First-principles data

| Formula | Space group | Method | Result |
|---|---|---|---|
| intermetallic Sc3Co2In3 | P-62m | DFT (r2SCAN) | Sc 3d PDOS at EF (states/eV/Sc atom) 0.57; Co 3d PDOS at EF (states/eV/Co atom) 0.61; In 5s PDOS at EF (states/eV/In atom) 0.027; In 5p PDOS at EF (states/eV/In atom) 0.38 |
| Sr2SnGeTe5 | Cmc21 | r2SCAN+rVV10 | Te 5p PDOS at EF (states/eV/Te atom) 0.13 |
| Sr2Zn3Ga4Ge | P-4m2 | DFT (r2SCAN) | Sr 4d PDOS at EF (states/eV/Sr atom) 0.32; Zn 3d PDOS at EF (states/eV/Zn atom) 0.013; Ga 4s PDOS at EF (states/eV/Ga atom) 0.046; Ga 4p PDOS at EF (states/eV/Ga atom) 0.40; Ge 4s PDOS at EF (states/eV/Ge atom) 0.068; Ge 4p PDOS at EF (states/eV/Ge atom) 0.24 |
| Sc3AsTe3 | P63/m | r2SCAN+rVV10 | Sc 3d PDOS at EF (states/eV/Sc atom) 0.10; As 4s PDOS at EF (states/eV/As atom) 0.003; As 4p PDOS at EF (states/eV/As atom) 0.019; Te 5s PDOS at EF (states/eV/Te atom) 0.00; Te 5p PDOS at EF (states/eV/Te atom) 0.023 |